| Compound | Space group | System | Functional | Remark | Result | experiment |
|---|---|---|---|---|---|---|
| CuZnO₂ | P4̄m2 | - | optB88-vdW | doubtful; without LO-TO splitting | top optical phonon 514 cm⁻¹ | - |
| Zr3NiSi4 | Pm | at 7.5 GPa | GGA-PBEsol | - | volume 15 Å³ per atom | - |
| W₂MoSi₆ | C2/m | - | GGA-PBEsol | - | shortest distance from Mo to its first shell of neighbours 2.603 Å; longest distance from Mo to its first shell of neighbours 2.621 Å | - |
| SrRu₂SnO₆ | P4/mmm | at 8 GPa | LDA | - | density of states within about 0.2 eV of the Fermi level 0.872 states/eV per atom | - |
| NaInW2O8 | I-4 | - | GGA-PBE | - | mean electron mass 0.81 electron masses | - |
| GeBi2Te4 | - | sheet | GGA-PBE | doubtful | electron affinity 4.1 eV | - |
| TiSTe | - | atomically thin sheet, -1.5% uniaxial strain in its plane, at right angles to a shortest lattice vector | PET-OMat-S (machine-learned potential) | - | energy relative to the unstrained cell 1.376 meV/atom; uniaxial stress, positive in tension -0.816 N/m | - |
| Cr4Ag5In | P4/mmm | - | GGA-PBE | - | energy of formation 0.4 eV per atom | - |
| ScAlN₂ | C2/m | - | LDA | - | calculated band gap 0.7 eV | - |
| Rh6GeSi | P4/mmm | - | PET-OMat-S (machine-learned potential) | - | elastic constant C44 112.9 GPa | - |
| Co₂Pd | P6̄m2 | - | AM05 | doubtful: it includes the strain energy of another functional's geometry | energy of formation 0.1 eV per atom | - |
| zinc-blende hafnium carbide | - | - | GGA-PBE | - | volume 16 Å³ per atom | - |
| Li2SbNbO6 | R-3 | - | PBE0 | - | calculated band gap 5.2 eV | - |
| TiNb₃Ru₄ | P4/mmm | -3.6% biaxial strain in the (001) plane | SevenNet-0 (machine-learned potential) | - | energy relative to the unstrained cell 9.663 meV/atom; mean in-plane stress, positive in tension -2.364 GPa | - |
| Li₄MgCdO₄ | C2/m | - | GGA-PBEsol | doubtful | hole mass (harmonic mean over directions) 1.125 m_e | - |
| Ag₃Cu₃Sn₂ | Pm | - | r²SCAN | - | density of states within about 0.2 eV of the Fermi level 0.239 states/eV per atom | - |
| MgCo₆Ge₃Si₃ | P6̄m2 | +1.2% biaxial strain in the (0001) plane | PET-OMat-S (machine-learned potential) | - | energy relative to the unstrained cell 3.481 meV/atom; mean in-plane stress, positive in tension 3.604 GPa | - |
| FePt (iron platinum) | Imm2 | +1.8% shear strain between [100] and [010] | MACE-MPA-0 (machine-learned potential) | - | energy relative to the unstrained cell 1.782 meV/atom; shear stress 2.248 GPa | - |
| Nb₂AsP | Pc | - | GGA-PBEsol | - | volume 16 Å³ per atom | - |
| MgZnSe₂ | R3m | - | PET-OMAD-S+D3(BJ) (machine-learned potential) | - | energy of formation -0.9 eV per atom | - |
| LaIr3Si2 | P6/mmm | -3% biaxial strain in the (0001) plane | r²SCAN | - | energy relative to the unstrained cell 38.58 meV/atom; mean in-plane stress, positive in tension -12.59 GPa | - |
| CaO (calcium oxide) | - | - | r²SCAN | - | mean electronic relative permittivity 3.521; long-wavelength refractive index (mean over directions) 1.877; birefringence (extraordinary less ordinary index) 0.000 | electronic permittivity 3.28 (square of refractive index), refractive index 1.84 (NaCl type, average over various wavelengths) |
| FeSi-type PtAl | - | at 2 GPa | r²SCAN | - | lattice constant a 4.862 Å; density 12.83 g/cm³; mean distance to the nearest neighbour 2.596 Å; shortest distance from Pt to its first shell of neighbours 2.596 Å; longest distance from Pt to its first shell of neighbours 2.617 Å; change in volume -0.944 % | PtAl (FeSi type (B20), P213) at ambient pressure: a = 4.864 Å; PtAl (P213) at ambient pressure: density 12.8 g/cm³ (X-ray) |
| BaPbHf2O6 | P4/mmm | at 5 GPa | GGA-PBEsol | - | volume 14 Å³ per atom | - |